DFT results

With DFT (PBEsol), we obtain for the (001) facet of FeTi2S4 in C2/m (15.0 Å thick film) (remark: doubtful: it includes the strain energy of another functional's geometry) a surface energy γ of 1.76 J/m2.

With HSE06 hybrid DFT, we obtain for the (110) facet of B1 NaBr (4.2 Å thick film) an ionization energy of 7.04 eV.

With DFT (PBE), we obtain for the (001) surface of TaSTe in F-43m (5.3 Å film) a mean nearest-neighbor separation of 2.540 Å, a vertical distance between the film's topmost and bottommost nuclei of 3.886 Å and a minimum interatomic distance of 2.378 Å.

Calculations on Al3PAs2 in Imm2 with MACE-MPA-0 (machine-learned potential) yield a bulk modulus B_0 of 89 GPa.

With optB86b-vdW, we obtain for a 2D sheet of bulk Janus 3R-MoSSe (3-layer slab) (remark: doubtful) an E_vac − E_CBM of 5.84 eV.

Calculations on an arsenic-for-silicon substitution (As_Si) (next to 4 Si) in SnSi2 in I-4m2 (As doping level: 5%) with BLYP (remark: doubtful) yield a net magnetic moment of the simulation cell (spin only) of 0.001 μB and a largest local magnetic moment (spin contribution) of 0.000 μB.

With DFT-LDA, we obtain for Nb substituting for Mo (next to 6 Se) in MoSeTe in P-6m2 (1 in 8) (remark: doubtful) a net magnetic moment of the simulation cell (spin only) of 0.000 μB and a largest local magnetic moment (spin contribution) of 0.000 μB.

Calculations on Si2CGe in R3m with DFT (PBEsol) yield a unit-cell parameter a of 3.344 Å and a length of lattice vector c of 18.16 Å.